Computed values

formula & symmetry & system & functional & remark & result \\
\hline
hexagonal SrLaBi$_3$Si$_3$O$_{13}$ & P6$_3$, No. 173 & temperature: 300 & Boltzmann equation in PET-MAD, on a structure that the potential relaxed and DFT didn't & - & mean lattice thermal conductivity at 300 K by the Boltzmann equation in a learned potential 0.99 W/(m K); lattice thermal conductivity in its best direction at 300 K by the Boltzmann equation in a learned potential 1.18 W/(m K); lattice thermal conductivity in its worst direction at 300 K by the Boltzmann equation in a learned potential 0.90 W/(m K); ratio of the best direction's lattice thermal conductivity to the worst's at 300 K by the Boltzmann equation in a learned potential 1.31; mean lattice thermal conductivity with one isotope of each element at 300 K by the Boltzmann equation in a learned potential 0.99 W/(m K); mean width of the phonons, as a share of their frequency, at 300 K by the Boltzmann equation in a learned potential 4.42 % \\
orthorhombic RbAsOF$_2$ (310) & P2$_1$2$_1$2$_1$, No. 19 & - & r²SCAN & - & surface energy 0.3 J/m2 \\
tetragonal TiSnO$_4$ & P$\bar{4}$2$_1$m, No. 113 & gap: HSE06, wavelength: 193, period: 100, width: 30, height: 150 & Meep, on r²SCAN with the gap of HSE06 & - & wire-grid extinction ratio at 193 nm 24.5 dB; wire-grid transmittance at 193 nm 31 % \\
monoclinic Co$_2$FeAu$_3$O$_6$ & C2/m, No. 12 & temperature: 300 & Boltzmann equation in the hybrid HSE06 & without scattering by spins, k-mesh untested & mean lattice thermal conductivity in HSE06 at 300 K 27.9 W/(m K); lattice thermal conductivity in its worst direction at 300 K by the Boltzmann equation in HSE06 24.41 W/(m K); ratio of the best direction's lattice thermal conductivity to the worst's at 300 K by the Boltzmann equation in HSE06 1.42 \\
2H-SiC & P6$_3$mc, No. 186 & wavelength: 193, thickness: 1000, diameter: 30, bias: 2, gap: HSE06, bands: semilocal & HSE06, without spin-orbit coupling & - & calculated band gap in the photodiode 3.16 eV \\
tetragonal Al$_5$Se$_8$ & P$\bar{4}$, No. 81 & - & r²SCAN+rVV10 & the magnetic order is undecided & largest atomic moment 0.12 μB; magnetisation 0.04 T; size of the spin polarisation at Fermi level 100 % \\
orthorhombic inverse perovskite Ca$_3$GeO & Pnma, No. 62 & - & r²SCAN, of the electrons alone, at long wavelengths & - & birefringence 0.012; refractive index 3.599 \\
monoclinic SrCd$_3$O$_4$ & P2/c, No. 13 & - & HSE & - & volume 14 Å³/atom \\
trigonal Ni$_2$MnO$_3$ & P$\bar{3}$m1, No. 164 & - & r²SCAN & - & bulk modulus 199 GPa \\
cubic PbCu$_6$O$_8$ & Fm$\bar{3}$m, No. 225 & temperature: 300, grain: 50 & r²SCAN+U & - & share of the heat-carrying phonons' scattering that is by four-phonon collisions at 300 K by the Boltzmann equation in r2SCAN+U 4.0 %; free path beyond which half of the heat is carried at 300 K by the Boltzmann equation in r2SCAN+U 110.3 nm; share of the lattice thermal conductivity in r2SCAN+U at 300 K that is left in grains of 50 nm 37 % \\
orthorhombic Na$_2$Cd$_3$SnO$_6$ & Fddd, No. 70 & - & HSE & - & calculated least direct gap 2.38 eV; density 6.58 g/cm³; energy above competing phases 31 meV/atom \\
cubic Co$_2$MnGe (210) & Fm$\bar{3}$m, No. 225 & - & r²SCAN & - & work function 4.2 eV \\
hexagonal TiNbVB$_6$ & P$\bar{6}$m2, No. 187 & spin-orbit: if heavy & r²SCAN & - & phonon-limited resistivity at 300 K along the best direction in r2SCAN, with any correction for spin-orbit coupling 9.17 μΩ cm; ratio of the highest to the lowest resistivity by direction in r2SCAN, with any correction for spin-orbit coupling 1.01; phonon-limited resistivity at 77 K by Ziman's formula 0.56 μΩ cm; rise of the phonon-limited resistivity with temperature at 300 K in r2SCAN, with any correction for spin-orbit coupling 0.475 % per K; Drude lifetime of the electrons at 300 K in r2SCAN, with any correction for spin-orbit coupling 15.3 fs; plasma energy in r2SCAN, with any correction for spin-orbit coupling 5.87 eV \\
Mo$_{2}$O$_{8}$TiW & #36 & - & Meep, on r²SCAN with the gap of HSE06 & - & efficiency of a flat lens's zone at 633 nm 84 % \\
La3Cu2O6 & I4/mmm & - & r²SCAN & - & volume 14 Å³/atom \\
monoclinic ordered Zr$_{0.25}$Ti$_{0.75}$O$_2$ & Pc, No. 7 & - & HSE & - & energy of formation -3.3 eV/atom \\